Calculated properties

Compound & Space group & Functional & Remark & Result & expt. \\
\hline
hexagonal ZrNbAlC & P6$_{3}$mc & r2SCAN meta-GGA & - & resistivity at 300 K 22 μΩ cm & - \\
tetragonal Ni$_{3}$In & I4/mmm & PET-OMat-S (machine-learned potential) & - & lowest optical phonon at the zone centre (negative if imaginary) 145.4 cm⁻¹ & - \\
beta-GaN & - & r2SCAN+D4 & - & calculated band gap 2.2 eV & band gap 3.23 eV (cubic, 300 K) \\
Al3BP4 & Amm2 & HSE06 hybrid DFT & - & density 2.463 g/cm³; mean distance to the nearest neighbour 2.182 Å; lattice constant a 3.688 Å; lattice constant b 7.438 Å; lattice constant c 10.60 Å; mean distance from the Al site to its 4 nearest neighbours 2.339 Å & - \\
In2PdNi & P4/mmm & DFT-LDA & without LO-TO splitting & top optical phonon 201 cm⁻¹ & - \\
tetragonal NaAlHfO$_{4}$ & I$\bar{4}$ & TM & - & energy of formation -2.8 eV per atom & - \\
tetragonal NbAg & P4/nmm & r2SCAN meta-GGA & - & density 9.478 g/cm³; mean distance to the nearest neighbour 2.788 Å; lattice constant a 2.788 Å; lattice constant c 9.049 Å; mean distance from the Nb site to its 12 nearest neighbours 2.941 Å & - \\
monoclinic WMoN & P2/m & r2SCAN+SOC & - & volume 12 Å³ per atom & - \\